Within HSE06, CdIn4P4Se (space group R3m) is found to have a calculated electronic band gap of 1.20 eV.
Within LDA, CaY2Te3 (space group P-3m1) is found to have a density of states within about 0.2 eV of the Fermi energy of 0.406 states/eV per atom.